Calculated properties

Formula; Symmetry; Functional; Remark; Mixing energy relative to GaP and GaSb in the F-43m structure [meV/atom]
ordered GaSb0.75P0.25; P-43m; r²SCAN; doubtful: it includes the strain energy of another functional's geometry; 53.85
ordered GaSb0.25P0.75; P-43m; PBEsol; -; 60.43
ordered GaSb0.5P0.5; P-4m2; SCAN; doubtful: it includes the strain energy of another functional's geometry; 80.66